Calculated properties

optB88-vdW//rev-vdW-DF2 gives the reaction N2H4* + F* → NH2NH* + HF* on Ir(211) (remark: the same calculation in rev-vdW-DF2 missed its lab check; the top lies below the separated reactants or products) an activation barrier from the separately adsorbed reactants of 0.26 eV.
rev-vdW-DF2 gives the reaction MoCp2* + O* → Mo(Cp)* + cyclo[CH(O)CHCHCHCH]* on Mo(110) (remark: this method missed its lab check; only an estimate, as no saddle converged) an activation barrier from the separately adsorbed reactants of 2.05 eV.